First-principles data

formula	symmetry	system	functional	remark	result
Al5PAsSb3	Imm2	(100) surface, 8.4 Å film	PBEsol	-	ionization potential (IP) 4.8 eV
TiCo4Pt	F-43m	Rh dopant on a Co site, 1 in 16	r2SCAN	doubtful	cell parameter a 6.702 Å; avg. dopant–NN distance (6 neighbors) 2.444 Å; volume change per atom 1.692 %
MgPbSnSe3	P3m1	-	PBEsol	-	cell volume per atom 25 Å3/atom
(100) TbRh2B2C surface	I4/mmm	7.5 Å film	PBEsol	-	mean nearest-neighbour distance 1.869 Å; film thickness measured between the outermost atomic centers 5.670 Å; closest atom–atom distance 1.462 Å